First-principles data

α-cristobalite SiO<sub>2</sub>(101) surface with 4.9 single silanols/nm², etch step (*O)3Si(SH) + HF(g) + H2O(g) → (*O)2SiF(SH) + *OH + H2O(g) (HF breaking the Si-O back bond, with H2O as the proton's relay), simulation cell of 1.63 nm² by rev-vdW-DF2//r2SCAN+rVV10 (remark: r2SCAN+rVV10 missed its lab check on barriers) → barrier height ΔE‡ above the adsorbed pre-reaction complex 1.54 eV, relative TS energy (separated reactants = 0) 0.22 eV, reverse barrier from the adsorbed products 0.15 eV
otherwise clean silicon (001)-(2×1) surface, reaction SiH2* → SiH* + H* (decomposition of an adsorbed fragment; the group's H moves to a surface Si atom that is two bonds from its site) bridging the two atoms of one dimer (Si and Si), A = 2.36 nm² per surface cell by r2SCAN+rVV10 (remark: this method missed its lab check on barriers; the path was followed in a higher electronic state) → barrier height 1.10 eV, reverse activation barrier E<sub>a</sub>(rev) 1.03 eV
Si<sub>0.5</sub>Ge<sub>0.5</sub>(100)-(2×1) with one H per dimer atom, etch step (*Ge)2(*SiH)GeH + HCl(g) → (*Ge)2(*SiH)GeCl + H2(g) (HCl replacing H), surface area of 1.22 nm² per cell by ωB97M-V//r2SCAN+rVV10 with a CCSD(T) cluster correction (remark: r2SCAN+rVV10 missed its lab check on barriers; one random arrangement of the alloy) → barrier height measured from the adsorbed state 1.43 eV, transition-state energy vs. reactants at infinite separation 1.22 eV, reverse barrier from the adsorbed products 1.87 eV, max_(i<j) (E<sub>j</sub> − E<sub>i</sub>) along the reaction path, including desorption 1.43 eV
amorphous Si3N4 with 4.3 NH2 and 4.3 NH per nm², reaction N-H* + BuCCH → N-(BuCCH·H)* (BuCCH = 1-hexyne), 1.16 nm² cell by r2SCAN+rVV10 (remark: this method missed its lab check on barriers; its edge-sharing tetrahedra may be unusually reactive; one patch of a glass that a learned potential made; the slab has a lower form) → barrier height measured from the adsorbed state 1.77 eV, E<sub>TS</sub> − E(separated reactants) 0.98 eV
clean ruthenium (0001) surface, reaction MoF6 → MoF5* + F* (dissociative adsorption), A = 1.01 nm² per surface cell by RPBE//r2SCAN+rVV10 (remark: r2SCAN+rVV10 missed its lab check on barriers; a barrierless path may exist) → ΔE‡ (from the adsorbed state) 0.04 eV, saddle-point energy relative to the separated reactants 0.26 eV, reverse activation barrier E<sub>a</sub>(rev) 0.50 eV, effective energy barrier (largest climb from any state to any later state on the path) 0.26 eV